First-principles data

## a free-standing (100) film of 6 cation layers cut from cubic (Fm-3m) HfO2, with 2 H2O taken up on each face per 25 Å² cell
HSE06 on r²SCAN+rVV10 geometries results
remark: not checked against measurements; the film left that phase as it relaxed, and what it became depends on the search; sensitive to the arrangement of H; the k-mesh can miss a band edge
ionization potential (IP) at the face with the higher vacuum level: 7.38 eV
lower of the two faces' vacuum levels minus the valence band edge energy: 6.11 eV

## Al interstitial in a-LaAlO3, q = +1, cell-to-cell mean
r²SCAN results
remark: a learned potential made the glass; a saddle is unconfirmed
Bader charge on the aluminum (Al) atom at the migration transition state: 1.85 e
saddle-point strain energy of the amorphous network during migration: 7.33 eV

## Rh(CH2CHCH2)3* → Rh(CH2CHCH2)2* + CH2CHCH2* on Rh(211) with 2.2 CH2CHCH2/nm² preadsorbed, surface cell area 1.78 nm²
harmonic transition-state theory on RPBE//rev-vdW-DF2 results
remark: no saddle, as the path falls straight to the products; may be too fast, as any rise to the separated fragments isn't counted
log10 of the reactive sticking coefficient at 300 °C, neglecting site blocking by the layer: -22.8

## diamond cubic Si (Fd-3m), S on Si's site next to Te on Si's site, charge +1, spin 1/2, about Cs symmetry, nucleus: Si with 1 S at 2.29 Å and 3 Si at 2.33 to 2.36 Å, 3.97 Å from the atom with the most spin
r²SCAN on HSE06 geometries results
remark: probably depends on the cell's size; sensitive to the k-mesh; the isotropic part lacks core polarization
A_iso(²⁹Si): -25.0 MHz
anisotropic part b of the silicon-29 hyperfine interaction (where A∥ = a + 2b): -7.66 MHz

## the gas-phase dissociation Ge(allyl)Me3 → GeMe3 + allyl
CCSD(T)//ωB97X-D3(BJ) results
remark: not checked against measurements
BDE(0 K): 2.88 eV

## reaction IrCl(CO)3* → IrCl(CO)2* + CO* on Si-terminated IrSi(011) (axes b < a < c) precovered with 19.1 Ir per nm², surface cell area 1.57 nm²
optB88-vdW//rev-vdW-DF2 results
remark: the same calculation in rev-vdW-DF2 missed its lab check on clean surfaces' barriers
transition-state level on the energy profile, with the gas-phase reactant as zero: -3.46 eV

## Mn at a Si site of the coincidence interface joining the (110) face of tetragonal MoSi2 to the (0001) face of β-Si3N4, one solute per 0.53 nm² of interface, lattice-matched at 3:1 surface cells with a 29.9° twist, mismatch strain of 3.1% and 2.8% taken up by Si3N4
GGA-PBEsol results
remark: the same calculation in r2SCAN missed its lab check; an idealized interface, with no sites tried inside the Si3N4; the fracture surfaces are metastable; includes a transfer of charge that parted faces wouldn't have
change in ideal work of separation per segregant atom, Rice-Wang thermodynamic model, segregant on the Si3N4 fracture surface (negative if embrittling): 0.82 eV

## amorphous Ga2O3, O atom (bonded to 3 Ga; 2.96 Å from the defect) at an O vacancy holding two H (charge +2; as one H on metal and a hydroxyl; the missing O was bonded to 3 Ga; nearest metals Ga at 1.8 Å, Ga at 1.8 Å, Ga at 2.3 Å, Ga at 2.9 Å and Ga at 3.3 Å)
LAK on r²SCAN geometries results
remark: such values missed their lab check; a learned potential made the glass
oxygen-17 quadrupolar coupling C_Q: 6.07 MHz

## adsorbed Si2H6 reacting with adsorbed Cl to give adsorbed SiH3SiH2 plus adsorbed HCl on the Si-terminated (10-12) surface of NbSi2 precovered with 9.1 Cl per nm², surface cell area 1.53 nm²
rev-vdW-DF2 results
remark: this method missed its lab check on clean surfaces' barriers; the surface itself rearranges; the layer rearranges into a lower form than its reference; an adsorbed state may be short-lived; it may split as it lands; the layer rearranges into a higher form than its reference, and a lower one may exist; the layer has a lower arrangement that the search missed; the barrier may be too high, as the path starts above the reactants' lowest state; the search may have missed a lower arrangement of the layer; may include a further rebuilding of the surface
ETS − EIS, with the reactants adsorbed separately as the initial state: 2.34 eV

## gas-phase dissociation VPhCl3 → VPhCl2 + Cl
B2GP-PLYP-D3(BJ)//ωB97X-D3(BJ) results
remark: not checked against measurements
BDE(0 K): 3.66 eV

## rutile (O2Ti), point defect N(i)
r²SCAN results
shortest N–O bond length, q = +5: 1.38 Å

## HF-mediated Ge–O bond cleavage in Ge(GeH3)2(OH)–OGeH3 in water, a cluster model of germanium's native oxide, 3 extra explicit H2O, [etchant] = 1 M, associative pathway
r²SCAN-D4/SMD//B3LYP-D4 results
remark: this method missed its lab check; the change with temperature is unreliable
base-10 logarithm of the per-bond Eyring rate in s⁻¹ at 80 °C and an etchant concentration of 1 mol L⁻¹: 4.8

## α-Al2O3 (R-3c), interstitial Rh, charge +1, spin 1, about S6 symmetry, nucleus: Al with 6 O at 1.85 to 1.97 Å, 6.61 Å from the atom with the most spin, mean of 6 alike
r²SCAN on HSE06 geometries results
remark: the isotropic part lacks core polarization
²⁷Al isotropic hyperfine coupling constant: 0.54 MHz
axial part b of the aluminum-27 hyperfine interaction (A∥ = A_iso + 2b): 0.11 MHz

## O vacancy with added 2 F near the interface of SiO2 on the polar faces of 4H-SiC, 0.7 Å into the amorphous SiO2 from interface 2, the C face (000-1) of 4H-SiC against SiO2
r²SCAN results
remark: one site in one model; shallow levels aren't counted; its depth differs with its charge
lowest-formation-energy charge state with the Fermi level at the valence band edge of 4H-SiC: 0.00 e
stable charge q for a Fermi energy at the 4H-SiC conduction-band edge: -2 e

## restructured a-Si3N4 bearing F and NH, with 1.7 N nm⁻² each replaced by 3 F, 1.16 nm² surface cell
rev-vdW-DF2//r²SCAN+rVV10 results
remark: a rebuilt layer, which a real surface needn't reach; one patch of a glass that a learned potential made
vacuum potential energy step change from the unmodified surface, relative to the deep-slab potential: 0.55 eV

## the reaction HMe-amd* → Me-amd* + H* on Co/Si-terminated CoSi2(110), HMe-amd: N,N'-dimethylacetamidine, Me-amd: N,N'-dimethylacetamidinate
optB88-vdW//rev-vdW-DF2 results
remark: the same calculation in rev-vdW-DF2 missed its lab check
transition-state energy relative to the adsorbed reactant: 0.83 eV
transition-state level on the energy profile, with the gas-phase reactant as zero: -1.17 eV

## interstitial O near the interface of amorphous HfO2 on amorphous In3GaZn2O8, 4.3 Å into the amorphous In3GaZn2O8 from interface 2, bonded to 1 In + 2 O at charge +2, bonded to 3 In + 1 Zn at charge -2
HISS results
remark: one site in one model; shallow levels aren't counted; includes a wider rearrangement of the stack; its depth differs with its charge
most stable defect charge state with the Fermi energy at the amorphous In3GaZn2O8 valence-band edge: 2 e
stable charge state with the Fermi level at the conduction band minimum of a-In3GaZn2O8: -2 e

## gaseous RuO(CH3)Cp(CO)
PBE0-D3(BJ)//ωB97X-D3(BJ) results
remark: the singlet is spin-contaminated, so the true gap may be twice this
ΔE(triplet → singlet): 11.0 kJ mol⁻¹

## HCOOH* dissociating to HCO* + OH* on Ru(10-15) carrying 1.8 preadsorbed (EtCp) per square nanometre, surface cell area 1.69 nm²
optB88-vdW//rev-vdW-DF2 results
remark: the same calculation in rev-vdW-DF2 missed its lab check on clean surfaces' barriers; an adsorbed state may be short-lived
transition-state energy relative to the adsorbed reactant: 0.45 eV

## amorphous In-Ga-Zn oxide (In:Ga:Zn = 3:2:1), In atom (bonded to 6 O; 3.74 Å from the defect) at interstitial H (charge +1; as a hydroxyl; nearest metals Ga at 2.4 Å, Zn at 2.4 Å, Zn at 2.6 Å, In at 2.6 Å and In at 2.7 Å)
HSE06 on r²SCAN geometries results
remark: such values missed their lab check, which had only other elements; a learned potential made the glass
¹¹⁵In nuclear quadrupole coupling constant (C_Q): -180 MHz

## Pca2₁ ZrO2 with 6.25% Lu on cation sites, compensated by vacancies on 1.56% of O sites, (001) layer under equibiaxial strain of -2%, one Zr30Lu2O63 special quasi-random cell, domain-wall-free switching with interchange of spacer and polar sublayers
LDA results
remark: the same calculation in r2SCAN+rVV10 missed its lab check; real films switch at far lower fields
intrinsic coercive field for forward switching, from the steepest slope of the energy path: 11.2 MV/cm
intrinsic coercive field from the maximum slope of the switching path, backward: 9.2 MV/cm

## amorphous In-Ga-Zn oxide (In:Ga:Zn = 5:1:6), In atom (bonded to 5 O; to 6 O without the defect; 3.47 Å from the defect) at interstitial H (charge +1; as a hydroxyl; nearest metals Ga at 2.4 Å, In at 2.6 Å, Zn at 2.9 Å, In at 3.1 Å and In at 3.2 Å)
HSE06 on r²SCAN geometries results
remark: such values missed their lab check, which had only other elements; a learned potential made the glass
¹¹⁵In nuclear quadrupole coupling constant (C_Q): 195 MHz

## α-cristobalite SiO2(101) with a surface NH2 density of 4.9 nm⁻², band of the Si-N stretch of NH2 bonded to Si (3 modes per cell) at the reacting site before the step N-H* + Hf(NEtMe)4 → N-Hf(NEtMe)3* + HNEtMe, cell area 1.6 nm²
GGA-PBEsol results
remark: one of several forms of this termination
mean bond distance of the stretching bonds: 1.718 Å

## CHCHCHCHCHC on Pt(111)
rev-vdW-DF2 results
nearest surface Pt distance from adsorbate C: 1.98 Å
max. C-C bond length (adsorbate): 1.50 Å

## gas-phase reaction MoH2Cp2 + HOSiH2OSiH2OH → MoH(OSiH2OSiH2OH)Cp2 + H2, path: direct proton transfer from the second OH; second reactant: a molecular model of a pair of neighbouring silanols; surface modeled: silica
r²SCAN-D4//ωB97X-D3(BJ) results
remark: not checked against measurements
activation enthalpy at 298 K relative to the separated reactants on the singlet surface: 140.0 kJ mol⁻¹

## InN (P63mc) with Te on 6.25% of the N sites (2.0×10²¹ cm⁻³), periodic array of neutral dopants, at the undoped r2SCAN lattice
r²SCAN results
remark: the same calculation in HSE06 missed its lab check
Δm*_opt/m*_opt due to SOC (rigid-band undoped host, same electron count): 0.0 %

## a-InGaZnO4 cooled at a rate of 270 × 10¹² K/s, O vacancy holding one H (charge 0; as H on metal; the missing O was bonded to 2 In and 1 Zn; nearest metals In at 2.0 Å, Zn at 2.1 Å, In at 2.6 Å, Ga at 3.2 Å and Ga at 3.3 Å)
HSE06 on r²SCAN geometries results
remark: not checked against measurements; a learned potential made the glass; it may ionize in a larger cell; this form is never the stable one in HSE06
square root of the second central moment of the full EPR spectrum due to In, Ga and H hyperfine interactions: 704.5 mT
rms width of the whole ESR spectrum from In, Ga and H hyperfine coupling with the dominant nucleus omitted: 46.5 mT
spin PR (fraction of the ~170-atom supercell): 0.025

## pristine molybdenum (110) surface, one impact of a neutral 25 eV Cl atom, θi = 0° from the normal, aim point 0.1 Å off the topmost Mo, impact parameter b = 0.10 Å (top Mo) and 1.47 Å (Mo, 2.1 Å deep), T_slab = 0 K, depth = 0 at the topmost host atom, positive downward
r²SCAN molecular dynamics results
remark: one trajectory, not a mean
projectile depth in the 38.1 fs snapshot: -2.28 Å

## Br-covered InP(110) at a coverage of 1.4 Br atoms/nm², starting from the clean surface, 1.47 nm² surface cell
r²SCAN+rVV10 results
remark: this method missed its lab check on level shifts
E_VBM − E_vac for the upper half of the slab: -5.80 eV
vacuum-referenced CBM projected on the upper half of the slab: -4.33 eV

## gas-phase ligand-exchange reaction RuH3(O)F + SiH4 → RuH4(O) + SiH3F
CCSD(T)//ωB97X-D3(BJ) results
remark: not checked against measurements; a species has a lower, rearranged form
enthalpy change from reactants to products at 298 K: -148.2 kJ mol⁻¹

## aqueous [ReO3(C4H5O6)(H2O)], distorted octahedral, singlet, ligand bound by 1 alcohol O and 1 carboxyl O, protonated at alcohol O and carboxyl O ×2; ligand, in any protonation state: L-tartrate
ωB97M-V/SMD//B3LYP-D4 with no outer waters results
Re charge in Knizia's intrinsic atomic orbital scheme: 2.19 e
IAO charge on the L-tartrate ligand: -0.31 e
IAO-derived charge of the aquo ligand: 0.09 e
avg. O(oxo) IAO charge: -0.66 e
IAO charge on the most positive H: 0.452 e

## inverse spinel O4SnZn2 (P4122), point defect Pd(Sn)
DD-RSH-CAM results
0–0 transition energy for electron capture starting from charge state +1: 3.31 eV
Franck–Condon shift for electron capture at charge +1: 1.23 eV
⟨ħω⟩ (e⁻ capture, initial q = +1): 46 meV
Huang–Rhys factor (lower bound) for electron capture in the +1 charge state: 26.9
classical ΔEb for nonradiative electron capture at charge +1: 0.88 eV
emission peak energy for radiative electron capture in charge state +1: 2.08 eV